Calculated properties

According to DFT-r2SCAN, tetragonal rhodium germanide Rh₈Ge [I4/mmm, No. 139] (+3% (110) biaxial strain) (remark: doubtful) has an E_strained − E_unstrained of 15.35 meV/atom.

According to PET-MAD-S 1.6 (machine-learned potential), rhombohedral Mo-Ru-Ga compound Mo₃Ru₃Ga₂ [R3m, No. 160] (+3% (0001) biaxial strain, out-of-plane dimension fixed) has an E_strained − E_unstrained of 43.07 meV/atom and a ⟨σ∥⟩ (tension positive) of 15.22 GPa.

According to MEAM (force field), monoclinic Ni-Cu compound NiCu₉ [Cm, No. 8] (-3% [001] uniaxial strain) has an E_strained − E_unstrained of 4.041 meV/atom and a uniaxial stress (tension positive) of -3.596 GPa.

According to DFT-r2SCAN, trigonal Cd₆Cs₃Rb₃AsP₅ [P31m, No. 157] (-1.5% [1-100] uniaxial strain) has an E_strained − E_unstrained of 1.806 meV/atom and a uniaxial stress (tension positive) of -1.132 GPa.